crystal, case, theory, remark, mean Ru-O bond length between added atoms and the substrate [Å]
hcp Ru(10-10) with an ordered adlayer of one O atom per primitive surface cell, "cut with its top layer 0.78 Å above the next, primitive surface cell", DFT (r2SCAN), the layer's order was imposed, 2.00